{"compound": "hexagonal C40 Si2Ti", "system": "(0001) slab, 4.4 Å slab", "method": "hybrid DFT (HSE06)", "workfunction [eV]": 3.9, "measured": "Si2Ti (Fddd): work function = 3.95 eV"}
{"compound": "CdZn2SeTe2", "space_group": "I-4m2", "system": "(100) surface, 4.3 Å film", "method": "r2SCAN+D4", "calculated bandgap energy [eV]": 2.2}
{"compound": "cubic SnTe2", "space_group": "Pa-3", "system": "(1 1 0) slab, 10.6 Å slab", "method": "hybrid DFT (HSE06)", "remark": "doubtful: this k-mesh is coarse for a metal", "E_vac − E_CBM [eV]": 3.5}
{"compound": "rhombohedral B2BaO6V", "space_group": "R-3", "system": "B-site Al, 1 of 8 replaced", "method": "hybrid DFT (HSE06)", "remark": "doubtful", "calculated largest gap near EF [eV]": 2.454}
{"compound": "monoclinic AlNi4V", "space_group": "C2/m", "method": "DFT (r2SCAN)", "calculated bandgap energy [eV]": 0.0}
{"compound": "trigonal Cd6SSe5", "space_group": "P31m", "system": "neutral O at an interstitial site, 36 atoms/cell", "method": "HISS+SOC", "calculated largest gap near EF [eV]": 1.971, "calculated energy gap between occupied and unoccupied states [eV]": 1.971}
{"compound": "tetragonal Ga2GeSe", "space_group": "I-42d", "method": "DFT (r2SCAN)", "second-order elastic constant C44 [GPa]": 44.83, "ν (Hill average)": 0.251, "longitudinal wave speed cL in a polycrystal [km s⁻¹]": 4.603, "transverse wave speed cT in a polycrystalline solid [km s⁻¹]": 2.655, "θD from the mean sound velocity [K]": 305.2}
{"compound": "triclinic Mo2RuTe4", "space_group": "P1", "system": "neutral Te antisite on the Mo site (site 3 of 4), relative to the pure elements, supercell of 28 atoms", "method": "DFT (r2SCAN)", "ΔEf [eV]": 3.8}
{"compound": "tetragonal In5LaMn", "space_group": "P4/mmm", "system": "In-site Hg (12-fold site), 1 of 20 replaced", "method": "DFT-PBEsol", "unit cell dimension a [Å]": 4.677, "c-axis lattice parameter [Å]": 7.612, "doped-site bond distance d_avg, averaged over the 12 nearest neighbours [Å]": 3.298, "volume change per atom [%]": -0.177}
{"compound": "hexagonal Cu3Ga2Y", "space_group": "P6_3/mmc", "method": "PET-OMAD-S (machine-learned potential)", "remark": "without LO-TO splitting", "highest-frequency Γ mode without LO–TO splitting [1/cm]": 239}
{"compound": "monoclinic BaO8P2Si", "space_group": "C2/m", "method": "DD-r2SCANH", "calculated largest gap near EF [eV]": 9.570, "calculated energy gap between occupied and unoccupied states [eV]": 9.570}
{"compound": "cubic Co4FeTa", "space_group": "F-43m", "system": "Ta-site Nb, 1 of 4 replaced", "method": "vdW-DF-cx", "N(E) within ~0.4 eV of EF [states/eV per atom]": 1.338, "spin polarization near EF [%]": -54.40, "total magnetic moment per cell [Bohr magnetons]": 25.8, "maximum site-projected spin moment [Bohr magnetons]": 2.675}
{"compound": "Pb3Zr2TiO9", "space_group": "P3m1", "system": "neutral Li interstitial, 30-atom cell, from the pure elements", "method": "DFT (LDA)", "remark": "doubtful: it includes the strain energy of another functional's geometry", "ΔEf [eV]": -0.3}
{"compound": "orthorhombic Au5Pd4", "space_group": "Immm", "system": "(0 0 1) slab, 11.9 Å slab", "method": "DFT-PBEsol", "calculated bandgap energy [eV]": 0.0}
{"compound": "HfTiNb2Ge2", "space_group": "I4mm", "system": "(100) surface, 3.8 Å film", "method": "PET-OMat-S (machine-learned potential)", "surface energy [J m-2]": 2.0}
{"compound": "monoclinic Au2Ge2Rh2S3Se5", "space_group": "Cm", "method": "WC", "remark": "doubtful: it includes the strain energy of another functional's geometry", "excess enthalpy over a mechanical mixture of Imma AuRhGeS4 and Imma AuRhGeSe4 [meV atom⁻¹]": -1.800}
{"compound": "tetragonal Pd3Pt2", "space_group": "I4/mmm", "system": "Pd-site Li (next to 8 Pd and 4 Pt), 1 of 15 replaced", "method": "SOGGA", "N(E) within ~0.4 eV of EF [states/eV per atom]": 1.517}
{"compound": "SrO2", "space_group": "C2/c", "system": "(010) surface, 3.8 Å film", "method": "hybrid DFT (HSE06)", "mean nearest-neighbour (NN) spacing [Å]": 1.770, "slab thickness between the outermost nuclei [Å]": 1.858, "shortest interatomic distance [Å]": 1.460}
{"compound": "triclinic S7Ta2TeW2", "space_group": "P1", "system": "Ta-site Nb (4-fold site), 1 of 4 replaced", "method": "r2SCAN+D3(BJ)", "N(E) within ~0.4 eV of EF [states/eV per atom]": 0.438}
{"compound": "orthorhombic NbRh", "space_group": "Pmma", "system": "Rh-site In (site 1 of 2), 1 of 12 replaced", "method": "DFT-PBEsol", "substitution energy E_sub [eV]": 1.2}
{"compound": "MgFe2P2O8", "space_group": "P1", "system": "neutral Mg interstitial, 26-atom cell", "method": "DFT-PBEsol", "remark": "doubtful: a reported test of magnetic order or of stability may not show what is said of it", "largest displacement magnitude among host-lattice atoms [Å]": 2.791}
{"compound": "monoclinic IrTi4Zr", "space_group": "C2/m", "system": "(1 0 0) slab, 8.1 Å slab", "method": "hybrid DFT (HSE06)", "calculated bandgap energy [eV]": 0.0}
{"compound": "A15 Mo3Ge", "space_group": "Pm-3n", "system": "Ta substituting for Mo, 1 in 24", "method": "BLYP", "N(E) within ~0.4 eV of EF [states/eV per atom]": 0.512}
{"compound": "trigonal Ni5Pt", "space_group": "P-3m1", "method": "DFT (r2SCAN)", "magnetization M [μB per atom]": 0.7}
{"compound": "CaMgPO4F", "space_group": "C2/c", "method": "hybrid DFT (HSE06)", "calculated largest gap near EF [eV]": 7.695, "calculated energy gap between occupied and unoccupied states [eV]": 7.695}
{"compound": "monoclinic Fe4Ni8Y", "space_group": "C2/m", "system": "neutral Fe antisite on the Ni site (14-fold site), relative to the pure elements, supercell of 26 atoms", "method": "DFT-PBEsol", "remark": "doubtful: it relaxed to a cell whose proportions differ from the given one's by over 8%", "ΔEf [eV]": 0.0}
{"compound": "monoclinic Ag4S3SeTe4Y4", "space_group": "Cm", "method": "MACE-MPA-0 (machine-learned potential)", "transverse wave speed cT in a polycrystalline solid [km s⁻¹]": 1.741, "θD from the mean sound velocity [K]": 195.4}
{"compound": "monoclinic Al8NbTi3", "space_group": "Cm", "method": "DFT-PBEsol", "E_form [eV per atom]": -0.4}
{"compound": "CoSnF6", "space_group": "R-3", "method": "HSE12", "maximum site-projected spin moment [Bohr magnetons]": 2.751}
{"compound": "Sr2Pt4Zn3In", "space_group": "P-4m2", "system": "Sn substituting for In, 1 in 4", "method": "rMS-RPBEl", "N(E) within ~0.4 eV of EF [states/eV per atom]": 0.354}
{"compound": "trigonal Al4AsSb3", "space_group": "P3m1", "method": "HSEsol", "calculated min. direct gap [eV]": 0.924}
{"compound": "rock-salt AgCl", "space_group": "Fm-3m", "system": "(001) surface, 8.2 Å film", "method": "PBE0@PBE", "calculated bandgap energy [eV]": 3.3, "measured": "bulk AgCl (Fm-3m): band gap = 3.2 eV (298 K)"}